UCdO4(010) [Cmmm, #65], 3.5 Å slab
functional: HSE
surface energy σ: 0.39 J m-2

ordered Ge0.5Si2.5C(11-20) [P3m1, #156], 8.4 Å slab
functional: PET-OMAD-S (machine-learned potential)
surface energy σ: 0.68 J m-2

Hf2CuGe2(001) [C2/m, #12], 8.6 Å slab
functional: PET-MAD-S 1.6 (machine-learned potential)
surface energy σ: 1.81 J m-2

CsScCdBr6 [P312], (11-20) surface, 3.5 Å film
functional: GGA-PBEsol
surface energy σ: 0.12 J m-2

Co2Se3 [R-3c], (0001) surface, 10.3 Å film
functional: GGA-PBEsol
surface energy σ: 1.03 J m-2

ordered Si0.5Ge0.5O2(010) [Cmmm, #65], 9.2 Å slab
functional: r2SCAN+rVV10
remark: doubtful: it includes the strain energy of another functional's geometry
surface energy σ: 1.66 J m-2

BaSrPt(110) [F-43m, #216], 5.3 Å slab
functional: sX-LDA
remark: doubtful: it includes the strain energy of another functional's geometry
surface energy σ: 0.48 J m-2

Mn3Ga(10-10) [P63/mmc, #194], 8.8 Å slab
functional: HSE12s
remark: not the ground state; doubtful: it includes the strain energy of another functional's geometry
surface energy σ: 0.37 J m-2

Mo2CoB2 [Immm], (100) surface, 9.4 Å film
functional: r²SCAN
surface energy σ: 4.06 J m-2

Sc2AsTe(11-20) [R-3m, #166], 13.8 Å slab
functional: GGA-PBEsol
surface energy σ: 1.14 J m-2

NbAu2(001) [I4/mmm, #139], 18.1 Å slab
functional: HSE
remark: doubtful: it includes the strain energy of another functional's geometry
surface energy σ: 1.10 J m-2

Ti5Ru4Cu(101) [P4/m, #83], 11.1 Å slab
functional: GGA-PBEsol
surface energy σ: 2.82 J m-2

Ir2Rh(001) [Immm, #71], 8.1 Å slab
functional: optB86b-vdW
remark: doubtful: it includes the strain energy of another functional's geometry
surface energy σ: 3.51 J m-2

PtPd8Sn2(001) [Immm, #71], 17.8 Å slab
functional: r2SCAN-L
remark: doubtful: it includes the strain energy of another functional's geometry
surface energy σ: 1.31 J m-2

Ba2Rh [P42/mnm], (100) surface, 10.7 Å film
functional: GGA-PBEsol
surface energy σ: 0.43 J m-2

half-Heusler LuPtSb(110) [F-43m, #216], 9.1 Å slab
functional: MACE-MPA-0 (machine-learned potential)
surface energy σ: 1.09 J m-2

Rb4Hg2O [C2/m], (010) surface, 10.6 Å film
functional: r2SCAN+D3(BJ)-ATM
surface energy σ: 0.25 J m-2

Y3Sc7(010) [C2/m, #12], 7.0 Å slab
functional: HISS
remark: doubtful: it includes the strain energy of another functional's geometry
surface energy σ: 1.08 J m-2

SrMg5In2(010) [Immm, #71], 13.0 Å slab
functional: r2SCAN+D3(BJ)
surface energy σ: 0.79 J m-2

Nb5Ru3 [P4/mmm], (110) surface, 11.2 Å film
functional: MS-B86bl
remark: doubtful: it includes the strain energy of another functional's geometry
surface energy σ: 2.26 J m-2

Fe3Ga2(10-11) [R-3m, #166], 12.5 Å slab
functional: MACE-MPA-0 (machine-learned potential)
surface energy σ: 1.42 J m-2

Rh3Sn4(100) [C2/m, #12], 12.5 Å slab
functional: GGA-PBEsol
surface energy σ: 1.68 J m-2

Co3Ga2Al2(0001) [R-3m, #166], 6.4 Å slab
functional: HSE
remark: doubtful: it includes the strain energy of another functional's geometry
surface energy σ: 1.53 J m-2

Cs2AuBr7(100) [I4/mmm, #139], 4.0 Å slab
functional: PET-OMAD-S+D3(BJ) (machine-learned potential)
surface energy σ: 0.23 J m-2

Ag2Zn3Ga2 [C2/m], (100) surface, 4.3 Å film
functional: r²SCAN
surface energy σ: 0.90 J m-2

CsAgS3(010) [C2/c, #15], 12.9 Å slab
functional: SCAN+rVV10
remark: doubtful: it includes the strain energy of another functional's geometry
surface energy σ: 0.29 J m-2

Sc4PdIn3(110) [P4/mmm, #123], 9.3 Å slab
functional: r2SCAN+D3(BJ)
remark: doubtful: it includes the strain energy of another functional's geometry
surface energy σ: 1.34 J m-2

MoPt2(110) [Immm, #71], 9.0 Å slab
functional: EAM (force field)
surface energy σ: 2.05 J m-2

IrRhCoCu(11-20) [P3m1, #156], 6.6 Å slab
functional: r²SCAN
remark: doubtful
surface energy σ: 2.43 J m-2

Si3CGe2(11-20) [P3m1, #156], 7.3 Å slab
functional: PET-OMAD-S (machine-learned potential)
surface energy σ: 0.75 J m-2

Pd6Zn2B(111) [Fm-3m, #225], 9.1 Å slab
functional: WC
remark: doubtful: it includes the strain energy of another functional's geometry
surface energy σ: 1.64 J m-2

elpasolite cesium sodium iron chloride(110), 10.9 Å slab
functional: HSE
surface energy σ: 0.20 J m-2